Computed values

[DFT-r2SCAN] Nb₁₀Si₆C [No. 162], neutral Si_Nb defect (site 1 of 3), supercell of 34 atoms: average outward displacement of the defect's nearest neighbors = -0.044 angstrom, maximum host-atom displacement Δr_max = 0.141 angstrom